Task: estimate the ωB97M-V//ωB97X-D3(BJ) result for the gas-phase dissociation BMe(OH)⁺ → B(OH)⁺ + CH3 (remark: not checked against measurements).
Answer: dissociation energy (T = 0 K) 5.98 eV

Task: estimate the ωB97M-V//ωB97X-D3(BJ) result for the gas-phase reaction As(SiH3)⁻ → As⁻ + SiH3 (remark: not checked against measurements).
Answer: dissociation energy (T = 0 K) 3.25 eV